Calculated properties

crystal	space group	theory	Hill shear modulus [GPa]	isotropic Young's modulus in the Voigt–Reuss–Hill (VRH) scheme [GPa]	ν_VRH	aggregate compressional wave velocity V_P [km/s]	shear sound speed (polycrystalline) [km/s]	Debye characteristic temperature from elastic data [K]
Sc2InB2N5	P-1, triclinic	SevenNet-l3i5+D3(BJ) (machine-learned potential)	78.76	205.3	0.304	7.713	4.096	622.6